{"compound": "Ba2CaAl2P4", "space_group": "C2/m, monoclinic", "system": "Vac_{Ca}", "method": "r2SCAN+rVV10 with HSE06 band edges", "remark": "further charges may be stable", "ε(2+/0) − Ev [eV]": 0.44, "Ec − ε(2+/0) [eV]": 0.57, "ε(0/2-) − Ev [eV]": 0.67, "Ec − ε(0/2-) [eV]": 0.35}